Simulation summary

DFT-r2SCAN run on (0 1 0)-oriented InGa3N4 surface (space group Pmn21, orthorhombic) finished: ionization energy = 5.42 eV
the study of doping limits (r2SCAN, against HSE06's band edges) run on strontium calcium orthosilicate (space group Pnma, orthorhombic) finished: p-type doping limit above the valence-band top = 0.41 eV, n-type doping limit below the conduction-band bottom = -0.21 eV
DFT-r2SCAN run on Hf10Ge4Si8SbTe (space group Pmm2, orthorhombic) finished: net moment = 0.00 μB/atom
r2SCAN+rVV10 run on PdAlTe2 (space group R-3m, rhombohedral) finished: exfoliation energy = 20.1 meV/Å²
r2SCAN+rVV10 run on Pb3SnTe4 (space group P4/mmm, tetragonal) finished: bulk modulus = 45 GPa
r2SCAN+rVV10 run on Na4In2Te3 (space group R-3m, rhombohedral) finished: volume = 31.4 Å³/atom
DFT-r2SCAN run on ScAl3O6 (space group R3, rhombohedral) finished: density = 4.00 g/cm³, energy above competing phases = 56 meV/atom, cohesive energy = 6.57 eV/atom
DFT-r2SCAN run on BaMgTaN3 (space group Cmcm, orthorhombic) finished: volume = 14.9 Å³/atom
r2SCAN+rVV10 run on LiCaAs (space group P-62m, hexagonal) finished: net moment = 0.00 μB/atom
DFT-r2SCAN run on RhZnP (space group Pnma, orthorhombic) finished: bulk modulus = 153 GPa
DFT-r2SCAN run on Nb3V9Au6C8 (space group P3, trigonal) finished: net moment = 0.00 μB/atom
DFT-r2SCAN run on Li3InV2O8 (space group C2/m, monoclinic), neutral oxygen vacancy defect, in the oxygen-rich limit finished: defect formation energy = 4.93 eV
DFT-r2SCAN run on Ca2ScAlO5 (space group Ima2, orthorhombic) finished: density = 3.38 g/cm³, energy above competing phases = 40 meV/atom, cohesive energy = 6.30 eV/atom
DFT-r2SCAN run on MgMoN2 (space group P-6m2, hexagonal), temperature: 300 finished: lattice thermal conductivity along c at 300 K by the Boltzmann equation in r2SCAN = 23.29 W/(m K)
DFT-r2SCAN run on Mg5Ta4O15 (space group P1, triclinic) finished: energy above competing phases = 77 meV/atom, cohesive energy = 6.49 eV/atom
DFT-r2SCAN run on Y6ThSe8 (space group Cmmm) finished: volume = 25.5 Å³/atom
DFT-r2SCAN run on Na2La2Mn2AlO10 (space group I4/mmm, tetragonal) (remark: the magnetic order is undecided) finished: net moment = 0.30 μB/atom
HSE06 with spin-orbit coupling where it matters, at 300 K run on MgBeTe2 (space group Pna21), carriers: holes finished: density-of-states mass of the holes in HSE06 = 0.59 mₑ
DFT-r2SCAN run on (1 1 0)-oriented Cs2PdSi5S12 surface (space group I4/mcm, tetragonal) (remark: may be polar) finished: surface energy = 0.27 J/m2
DFT-r2SCAN run on Ti6InGa (space group Pmma, orthorhombic) finished: largest atomic moment = 0.85 μB, magnetisation = 0.00 T, size of the spin polarisation at Fermi level = 0.00 %, lead of parallel spins over the best other order = -20.6 meV per magnetic atom
DFT-r2SCAN run on Hf2WSi2 (space group P4/mbm) finished: mean energy of a set of vacancies = 2.73 eV
DFT-r2SCAN run on NiPtSi2 (space group P21/m, monoclinic) finished: density = 9.51 g/cm³, energy above competing phases = -7 meV/atom, cohesive energy = 5.51 eV/atom, states at Fermi level = 0.34 per eV per atom
r2SCAN+rVV10 run on ScSCl (space group Pmmn, orthorhombic) finished: density = 2.71 g/cm³, energy above competing phases = -2 meV/atom, cohesive energy = 5.20 eV/atom
DFT-PBEsol run on Nd3Os4Ge13 (space group Pm-3n, cubic) finished: energy to lift an f electron into the empty bands, in the Hubbard-I limit = 4.9 eV